Task: estimate the r²SCAN+rVV10 result for AlGa2As2Sb5 [R3m] (remark: doubtful: it includes the strain energy of another functional's geometry).
Answer: heat of formation 0.0 eV atom⁻¹

Task: estimate the HSE result for In6P2As3Sb [P3m1] (remark: doubtful: it includes the strain energy of another functional's geometry).
Answer: heat of formation -0.3 eV atom⁻¹

Q: What does OFR2 give for TiWCN [Pmn21] (remark: doubtful: it includes the strain energy of another functional's geometry)?
A: The heat of formation is -0.8 eV atom⁻¹.

Q: What does HSE give for BiSnCu [F-43m]?
A: The heat of formation is 0.1 eV atom⁻¹.

Q: What does DFT-LDA give for Sn6SiO8 [F-43m] (remark: doubtful: it includes the strain energy of another functional's geometry)?
A: The heat of formation is -1.9 eV atom⁻¹.

Task: estimate the HSE result for CuAu2SiTe4 [I-4].
Answer: heat of formation -0.1 eV atom⁻¹

Task: estimate the r²SCAN result for Nb2Hf3Sc [P-62m].
Answer: heat of formation 0.1 eV atom⁻¹

Q: What does RPA@r²SCAN give for RhNbSi [F-43m]?
A: The heat of formation is -0.6 eV atom⁻¹.